Computed values

Li8TaO6 in R-3, rhombohedral | DFT-r2SCAN (remark: doubtful) | N(E) within ~0.4 eV of EF 0.282 states/eV per atom
Mg4Se3Te in Cm, +3% biaxial strain in the (001) plane, other dimensions held | DFT-PBEsol | avg. NN distance rNN 2.644 Å | minimum distance from Mg to its nearest neighbors 2.611 Å | maximum first-shell bond length around magnesium 2.808 Å
Ba2TiSnO6 in Fm-3m, cubic | DFT-PBE (remark: without LO-TO splitting) | highest optical phonon frequency at Γ 707 cm-1
TaP in I4_1md, tetragonal | DFT (LDA) | elastic constant C44 116.1 GPa | Poisson's ratio from the Hill-averaged bulk and shear moduli 0.270 | isotropic aggregate VP 5.832 km/s | S-wave velocity of the polycrystalline material 3.276 km/s | Debye temperature from elastic constants 437.3 K
GaAlAsSb in P3m1, trigonal, uniaxial strain ∥ [0001]: +0.8% | DFT (LDA) | atomic volume 25.2 Å³ per atom
Hf2GeSiO8 in Cmmm | DFT-PBEsol | orientationally averaged effective hole mass (harmonic average) 1.669 m_0 | Voigt–Reuss–Hill shear modulus 126.0 GPa | isotropic Young's modulus in the Voigt–Reuss–Hill (VRH) scheme 322.4 GPa | Poisson's ratio from the Hill-averaged bulk and shear moduli 0.279 | isotropic aggregate VP 7.298 km/s
AsAl2BN4 in Cm, monoclinic, at 6 gigapascals | PET-MAD-S 1.6+D3(BJ) (machine-learned potential) | atomic volume 9.1 Å³ per atom
BiSbTe3, sheet, under an in-plane biaxial strain of +3% | DFT-PBEsol | conduction band minimum below the vacuum level 4.82 eV
La2NiO4 in Fmmm, orthorhombic, sheared by +3% between the [110] and [001] axes | DFT-r2SCAN | net magnetization 0.00 μ_B/atom
Au2InSn in P4/mmm | PET-OMat-S (machine-learned potential) (remark: doubtful: it relaxed to a cell whose proportions differ from the given one's by over 8%; without LO-TO splitting) | highest optical phonon frequency at Γ 104 cm-1
ZnSe in P4/nmm, tetragonal, +1.5% equibiaxial strain in (001) | PBE+D3(BJ) | strain along the (001) plane normal -2.429 %
HfZr2TiO8 in P2, monoclinic, ordering with P2 symmetry, 25% of pairs unlike | WC (remark: doubtful: it includes the strain energy of another functional's geometry) | relative energy vs. the C222 ordering with 100% heteroatomic pairs 0.570 meV/atom